First-principles data

Calculations on Ba2CuO4 [I4/mmm, #139] with r²SCAN yield a root-mean-square displacement of Ba along one axis at 0 K of 0.035 Å, a root-mean-square displacement of Cu along one axis at 0 K of 0.037 Å and a root-mean-square displacement of O along one axis at 0 K of 0.063 Å.
With r2SCAN with spin–orbit coupling, we obtain for positive charge carriers (holes) in SrTiTeO6 [P312, #149] (remark: The holes are so heavy that they may hop rather than move in bands, which the calculation assumes) a maximum PF/τ at 300 K of 14 ×10¹⁰ W/(m K² s), a maximum PF/τ at 600 K of 15 ×10¹⁰ W/(m K² s) and a maximum PF/τ at 900 K of 16 ×10¹⁰ W/(m K² s).
With r²SCAN, we obtain for potassium nitrate phase IV an rms displacement of O along the a axis at 298 K of 0.226 Å, a root-mean-square displacement of oxygen atoms along b at 298 K of 0.194 Å and an rms thermal displacement of O atoms parallel to c at 298 K of 0.206 Å.
Calculations on Cd2OS [Cm] with HSE06 with spin–orbit coupling yield a thermoelectric power of the undoped crystal along its lowest-resistivity direction at 900 K of -152 μV/K, an intrinsic S at T = 900 K along the principal axis with the second-largest σ of -667 μV/K and a 900 K undoped thermopower along the axis of third-highest σ of -685 μV/K.
With r2SCAN+U, we obtain for Y2MnSbO7 [Imma] (remark: without LO-TO splitting) a top zone-centre optical mode of 769 1/cm.
Calculations on BaAu2SiTe4 [I222] with r2SCAN+rVV10 yield a vibrational Helmholtz free energy at 50 K of 19 meV per atom, a vibrational Helmholtz free energy at 100 K of 9 meV per atom, a vibrational Helmholtz free energy at 200 K of -24 meV per atom, a vibrational Helmholtz free energy at 298 K of -68 meV per atom, a vibrational Helmholtz free energy at 600 K of -248 meV per atom and a vibrational Helmholtz free energy at 1000 K of -547 meV per atom.
With r2SCAN with spin–orbit coupling, we obtain for electrons as charge carriers in Ba3YInS6 [R-3c, #167] a Seebeck coefficient at 900 K and a carrier concentration of 1e+18 cm⁻³ of -725 μV/K, a Seebeck coefficient at 900 K and a carrier concentration of 1e+19 cm⁻³ of -527 μV/K, a Seebeck coefficient at 900 K and a carrier concentration of 1e+20 cm⁻³ of -333 μV/K and a Seebeck coefficient at 900 K and a carrier concentration of 1e+21 cm⁻³ of -154 μV/K.
With r²SCAN, we obtain for tau-Ti3Co20B6 a vibrational Helmholtz free energy at 50 K of 53 meV per atom, a vibrational Helmholtz free energy at 100 K of 52 meV per atom, a vibrational Helmholtz free energy at 200 K of 43 meV per atom, a vibrational Helmholtz free energy at 298 K of 24 meV per atom, a vibrational Helmholtz free energy at 600 K of -70 meV per atom and a vibrational Helmholtz free energy at 1000 K of -253 meV per atom.
With HSE, we obtain for Pb3Ga3Ge2SbO14 [P321, #150] an electronic part of the relative permittivity (εel) of 3.91, a refractive index (RI) of 1.98, a linear birefringence of 0.009, a sub-bandgap reflectance of 0.108 and an optical polarizability of 37.4 Å³ per formula unit.
Calculations on 2H-YCuO2 [P63/mmc] with r²SCAN yield a Fröhlich coupling constant αh of 4.0 and an electron Fröhlich coupling constant of 1.7.
With r2SCAN with spin–orbit coupling, we obtain for electrons as charge carriers in ordered CdTe0.5Se0.5 [R3m, #160] (remark: The undoped crystal's own electrons and holes change the coefficient by 10 μV/K or more up to 10¹⁸ per cm³ at 900 K, and the second set's often at heavier doping and lower temperature too. Those values hang on the gap, and on giving electrons and holes the same relaxation time. r2SCAN usually makes a gap too narrow. HSE06 gives these bands a gap of 0.77 eV) a Seebeck coefficient at 900 K and a carrier concentration of 1e+18 cm⁻³ of -225 μV/K, a Seebeck coefficient at 900 K and a carrier concentration of 1e+19 cm⁻³ of -170 μV/K and a Seebeck coefficient at 900 K and a carrier concentration of 1e+20 cm⁻³ of -65 μV/K.
With r²SCAN, we obtain for Ba2PtH6 [Cmce, #64] a strongest infrared line wavenumber of 856 1/cm, an intensity of the strongest IR band of 3205 km/mol, a total intensity of the IR-active modes of 14827 km/mol and a frequency of the highest polar LO mode of 1729 1/cm.
With HSE, we obtain for RuSi2 [Cmce, #64] an electronic part of the relative permittivity (εel) of 16.3, a refractive index (RI) of 4.04, a linear birefringence of 0.138, a sub-bandgap reflectance of 0.364 and an optical polarizability of 8.34 Å³ per formula unit.
With r2SCAN with spin–orbit coupling, we obtain for electrons as charge carriers in atokite (Pd3Sn) (remark: The undoped crystal's own electrons and holes change the coefficient by 10 μV/K or more up to 10²¹ per cm³ at 300 K, up to 10²¹ at 600 K and up to 10²¹ at 900 K, and the second set's often at heavier doping and lower temperature too. Those values, of which some even have their sign reversed, hang on the overlap, and on giving electrons and holes the same relaxation time) a maximum PF/τ at 900 K of 0.0070 ×10¹⁰ W/(m K² s).
With r²SCAN, we obtain for Ba3Hf2O5S2 [I4/mmm, #139] a frequency of the highest phonon mode of 750 1/cm, a frequency of the uppermost LO branch as q → 0 of 750 1/cm, an average phonon frequency ⟨ω⟩ of 239 1/cm, a ΘD from the first moment of the phonon DOS of 459 K, a max. phononic bandgap width of 0 1/cm and a phonon zero-point energy EZP of 44.5 meV per atom.
Calculations on ordered Sr0.25Ca0.75O [Pm-3m, #221] with r²SCAN yield a heat of formation of -3.11 eV/atom.